Calculated properties

## Au$_2$GaNiO$_6$ [C2/c, No. 15]
r²SCAN+U results
rms displacement u$_{rms}$ of Ni along [100] at T = 298 K: 0.056 Å
rms displacement of Ni along the b axis at 298 K: 0.057 Å
root-mean-square displacement of nickel along the c axis at 298 K: 0.071 Å
rms displacement u$_{rms}$ of Au along [100] at T = 298 K: 0.054 Å
rms displacement of Au along the b axis at 298 K: 0.055 Å
root-mean-square displacement of gold along the c axis at 298 K: 0.066 Å

## Na$_2$O$_2$ (disodium peroxide) [P$\bar{6}$2m, No. 189]
DFT (r2SCAN) results
root-mean-square displacement of sodium along the c axis at 298 K: 0.103 Å
u$_{rms}$,⊥c(Na, 298 K): 0.102 Å
root-mean-square displacement of oxygen along the c axis at 298 K: 0.092 Å
u$_{rms}$,⊥c(O, 298 K): 0.102 Å

## WAlB [Cmcm]
DFT (r2SCAN) results
rms displacement u$_{rms}$ of B along [100] at T = 298 K: 0.064 Å
rms displacement of B along the b axis at 298 K: 0.066 Å
root-mean-square displacement of boron along the c axis at 298 K: 0.059 Å

## β-SV$_3$
DFT (r2SCAN) results
root-mean-square displacement of vanadium along the c axis at 298 K: 0.063 Å
u$_{rms}$,⊥c(V, 298 K): 0.065 Å
root-mean-square displacement of sulfur along the c axis at 298 K: 0.063 Å
u$_{rms}$,⊥c(S, 298 K): 0.070 Å

## 6H-Ba$_3$O$_9$Ru$_2$Y
DFT (r2SCAN) results
root-mean-square displacement of oxygen along the c axis at 298 K: 0.095 Å
u$_{rms}$,⊥c(O, 298 K): 0.098 Å

## LaCuHf2N4 [Cmcm]
DFT (r2SCAN) results
rms displacement u$_{rms}$ of La along [100] at T = 298 K: 0.055 Å
rms displacement of La along the b axis at 298 K: 0.058 Å
root-mean-square displacement of lanthanum along the c axis at 298 K: 0.083 Å
rms displacement u$_{rms}$ of Cu along [100] at T = 298 K: 0.080 Å
rms displacement of Cu along the b axis at 298 K: 0.065 Å
root-mean-square displacement of copper along the c axis at 298 K: 0.061 Å

## Sc$_2$O$_2$S (scandium oxysulphide) [P6$_3$/mmc, No. 194]
DFT (r2SCAN) results
root-mean-square displacement of scandium along the c axis at 298 K: 0.065 Å
u$_{rms}$,⊥c(Sc, 298 K): 0.064 Å
root-mean-square displacement of oxygen along the c axis at 298 K: 0.069 Å
u$_{rms}$,⊥c(O, 298 K): 0.072 Å
root-mean-square displacement of sulfur along the c axis at 298 K: 0.068 Å
u$_{rms}$,⊥c(S, 298 K): 0.069 Å

## Ba$_2$MnO$_6$Ta [I4/mmm, No. 139]
r²SCAN+U results
root-mean-square displacement of barium along the c axis at 298 K: 0.078 Å
u$_{rms}$,⊥c(Ba, 298 K): 0.072 Å
root-mean-square displacement of manganese along the c axis at 298 K: 0.085 Å
u$_{rms}$,⊥c(Mn, 298 K): 0.052 Å
root-mean-square displacement of tantalum along the c axis at 298 K: 0.055 Å
u$_{rms}$,⊥c(Ta, 298 K): 0.053 Å

## Ca$_2$MoO$_4$ [Pbca, No. 61]
r²SCAN+U results
rms displacement u$_{rms}$ of O along [100] at T = 298 K: 0.087 Å
rms displacement of O along the b axis at 298 K: 0.087 Å
root-mean-square displacement of oxygen along the c axis at 298 K: 0.082 Å

## MgGa4O7 [C2/c]
DFT (r2SCAN) results
rms displacement u$_{rms}$ of O along [100] at T = 298 K: 0.096 Å
rms displacement of O along the b axis at 298 K: 0.087 Å
root-mean-square displacement of oxygen along the c axis at 298 K: 0.088 Å

## Li3AsO4 [Pmn21]
DFT (r2SCAN) results
rms displacement u$_{rms}$ of O along [100] at T = 298 K: 0.087 Å
rms displacement of O along the b axis at 298 K: 0.088 Å
root-mean-square displacement of oxygen along the c axis at 298 K: 0.090 Å

## B$_2$Ba$_2$ClGdO$_6$ [P2$_1$/m, No. 11]
DFT (r2SCAN) results
rms displacement u$_{rms}$ of Ba along [100] at T = 298 K: 0.098 Å
rms displacement of Ba along the b axis at 298 K: 0.102 Å
root-mean-square displacement of barium along the c axis at 298 K: 0.104 Å
rms displacement u$_{rms}$ of Gd along [100] at T = 298 K: 0.068 Å
rms displacement of Gd along the b axis at 298 K: 0.069 Å
root-mean-square displacement of gadolinium along the c axis at 298 K: 0.084 Å

## cristobalite-type germanium oxide [P4$_1$2$_1$2, No. 92]
DFT (r2SCAN) results
root-mean-square displacement of germanium along the c axis at 298 K: 0.091 Å
u$_{rms}$,⊥c(Ge, 298 K): 0.094 Å
root-mean-square displacement of oxygen along the c axis at 298 K: 0.109 Å
u$_{rms}$,⊥c(O, 298 K): 0.127 Å

## alpha-CrPO4-type Co$_2$FeO$_{12}$P$_3$Sr
r²SCAN+U results
rms displacement u$_{rms}$ of Sr along [100] at T = 298 K: 0.094 Å
rms displacement of Sr along the b axis at 298 K: 0.103 Å
root-mean-square displacement of strontium along the c axis at 298 K: 0.075 Å
rms displacement u$_{rms}$ of Co along [100] at T = 298 K: 0.076 Å
rms displacement of Co along the b axis at 298 K: 0.065 Å
root-mean-square displacement of cobalt along the c axis at 298 K: 0.082 Å

## Pr2O2S [P-3m1]
DFT (r2SCAN) results
root-mean-square displacement of praseodymium along the c axis at 298 K: 0.067 Å
u$_{rms}$,⊥c(Pr, 298 K): 0.066 Å
root-mean-square displacement of oxygen along the c axis at 298 K: 0.078 Å
u$_{rms}$,⊥c(O, 298 K): 0.079 Å
root-mean-square displacement of sulfur along the c axis at 298 K: 0.074 Å
u$_{rms}$,⊥c(S, 298 K): 0.081 Å

## CsNa2Cl3·2H2O [C2/c]
DFT (r2SCAN) results
rms displacement u$_{rms}$ of Cl along [100] at T = 298 K: 0.152 Å
rms displacement of Cl along the b axis at 298 K: 0.153 Å
root-mean-square displacement of chlorine along the c axis at 298 K: 0.168 Å

## Sr2InReO6 [P21/c]
DFT (r2SCAN) results
rms displacement u$_{rms}$ of Re along [100] at T = 298 K: 0.053 Å
rms displacement of Re along the b axis at 298 K: 0.053 Å
root-mean-square displacement of rhenium along the c axis at 298 K: 0.052 Å
rms displacement u$_{rms}$ of O along [100] at T = 298 K: 0.089 Å
rms displacement of O along the b axis at 298 K: 0.094 Å
root-mean-square displacement of oxygen along the c axis at 298 K: 0.090 Å

## Eu3As2S8 [R-3c]
r²SCAN+rVV10 results
root-mean-square displacement of europium along the c axis at 298 K: 0.126 Å
u$_{rms}$,⊥c(Eu, 298 K): 0.139 Å
root-mean-square displacement of arsenic along the c axis at 298 K: 0.118 Å
u$_{rms}$,⊥c(As, 298 K): 0.128 Å
root-mean-square displacement of sulfur along the c axis at 298 K: 0.142 Å
u$_{rms}$,⊥c(S, 298 K): 0.142 Å

## BaCr$_2$S$_4$ [Pmmn, No. 59]
DFT (r2SCAN) results
rms displacement u$_{rms}$ of Ba along [100] at T = 298 K: 0.113 Å
rms displacement of Ba along the b axis at 298 K: 0.087 Å
root-mean-square displacement of barium along the c axis at 298 K: 0.107 Å
rms displacement u$_{rms}$ of Cr along [100] at T = 298 K: 0.075 Å
rms displacement of Cr along the b axis at 298 K: 0.086 Å
root-mean-square displacement of chromium along the c axis at 298 K: 0.073 Å

## Ba$_4$Ir$_3$NbO$_{12}$ [R$\bar{3}$m, No. 166]
DFT (r2SCAN) results
root-mean-square displacement of barium along the c axis at 298 K: 0.091 Å
u$_{rms}$,⊥c(Ba, 298 K): 0.080 Å
root-mean-square displacement of iridium along the c axis at 298 K: 0.052 Å
u$_{rms}$,⊥c(Ir, 298 K): 0.055 Å
root-mean-square displacement of niobium along the c axis at 298 K: 0.055 Å
u$_{rms}$,⊥c(Nb, 298 K): 0.056 Å

## S$_5$Sr$_2$ZnZr [Cmc2$_1$, No. 36]
DFT (r2SCAN) results
rms displacement u$_{rms}$ of Sr along [100] at T = 298 K: 0.088 Å
rms displacement of Sr along the b axis at 298 K: 0.113 Å
root-mean-square displacement of strontium along the c axis at 298 K: 0.125 Å
rms displacement u$_{rms}$ of Zn along [100] at T = 298 K: 0.103 Å
rms displacement of Zn along the b axis at 298 K: 0.145 Å
root-mean-square displacement of zinc along the c axis at 298 K: 0.114 Å

## NaScGe2O6 [C2/c]
DFT (r2SCAN) results
rms displacement u$_{rms}$ of Ge along [100] at T = 298 K: 0.067 Å
rms displacement of Ge along the b axis at 298 K: 0.077 Å
root-mean-square displacement of germanium along the c axis at 298 K: 0.070 Å
rms displacement u$_{rms}$ of O along [100] at T = 298 K: 0.088 Å
rms displacement of O along the b axis at 298 K: 0.104 Å
root-mean-square displacement of oxygen along the c axis at 298 K: 0.097 Å

## BaMnTe$_3$Zn [Cmcm, No. 63]
r²SCAN+rVV10 results
rms displacement u$_{rms}$ of Mn along [100] at T = 298 K: 0.131 Å
rms displacement of Mn along the b axis at 298 K: 0.154 Å
root-mean-square displacement of manganese along the c axis at 298 K: 0.135 Å
rms displacement u$_{rms}$ of Te along [100] at T = 298 K: 0.114 Å
rms displacement of Te along the b axis at 298 K: 0.119 Å
root-mean-square displacement of tellurium along the c axis at 298 K: 0.115 Å

## AlBa$_2$LaTe$_5$ [Cmc2$_1$, No. 36]
r²SCAN+rVV10 results
rms displacement u$_{rms}$ of Ba along [100] at T = 298 K: 0.105 Å
rms displacement of Ba along the b axis at 298 K: 0.141 Å
root-mean-square displacement of barium along the c axis at 298 K: 0.126 Å
rms displacement u$_{rms}$ of La along [100] at T = 298 K: 0.099 Å
rms displacement of La along the b axis at 298 K: 0.124 Å
root-mean-square displacement of lanthanum along the c axis at 298 K: 0.118 Å